{"compound": "atomic-H-covered Al-terminated D023-ZrAl₃(110) surface", "system": "lateral cell area: 1.47 nm²", "method": "optB88-vdW//rev-vdW-DF2", "remark": "not checked against measurements; lies above a mixture of thinner and denser layers in rev-vdW-DF2", "adsorbate formation energy averaged over the layer, 10.2 nm⁻², with the chemical potential set by H₂(g) [eV]": -0.14, "adsorbate formation energy averaged over the layer, 14.3 nm⁻², with the chemical potential set by H₂(g) [eV]": -0.09, "adsorbate formation energy averaged over the layer, 16.3 nm⁻², with the chemical potential set by H₂(g) [eV]": -0.08}
{"compound": "atomic Ni adlayer on Al-terminated NiAl(100)", "system": "lateral cell area: 1.0 nm²", "method": "rev-vdW-DF2", "remark": "not checked against measurements; the program warned about an electronic state", "mean formation energy per adsorbate under Ni-rich conditions (μ_Ni of the bulk solid) at 4.0 nm⁻² [eV]": -0.39, "mean formation energy per adsorbate under Ni-rich conditions (μ_Ni of the bulk solid) at 6.0 nm⁻² [eV]": -0.36, "mean formation energy per adsorbate under Ni-rich conditions (μ_Ni of the bulk solid) at 8.0 nm⁻² [eV]": -0.32, "mean formation energy per adsorbate under Ni-rich conditions (μ_Ni of the bulk solid) at 20.1 nm⁻² [eV]": -0.05}
{"compound": "Me-amd/Ni₂Al₃(10-11) (Al-terminated)", "system": "1.93 nm² cell, Me-amd: N,N'-dimethylacetamidinate", "method": "rev-vdW-DF2", "remark": "not checked against measurements; a forced packing, past saturation", "adlayer formation energy per adsorbate at 4.1 nm⁻², from CH₄(g), NH₃(g) and H₂(g) [eV]": 2.96}
{"compound": "an adlayer of atomic I on Al/Cu-terminated θ-CuAl2(101)", "system": "1.41 nm² cell", "method": "optB88-vdW//rev-vdW-DF2", "remark": "not checked against measurements; the surface itself rearranges", "adsorbate formation energy averaged over the layer, 5.7 nm⁻², with the chemical potential set by I2(g) [eV]": -1.64, "adsorbate formation energy averaged over the layer, 7.1 nm⁻², with the chemical potential set by I2(g) [eV]": -1.45}
{"compound": "atomic Ru adlayer on Al/Ru-terminated RuAl(110)", "system": "lateral cell area: 1.01 nm²", "method": "rev-vdW-DF2", "remark": "not checked against measurements; lies above a mixture of thinner and denser layers in rev-vdW-DF2", "mean formation energy per adsorbate under Ru-rich conditions (μ_Ru of the bulk solid) at 3.9 nm⁻² [eV]": 1.12, "mean formation energy per adsorbate under Ru-rich conditions (μ_Ru of the bulk solid) at 9.9 nm⁻² [eV]": 0.78, "mean formation energy per adsorbate under Ru-rich conditions (μ_Ru of the bulk solid) at 11.8 nm⁻² [eV]": 0.67, "mean formation energy per adsorbate under Ru-rich conditions (μ_Ru of the bulk solid) at 13.8 nm⁻² [eV]": 0.60}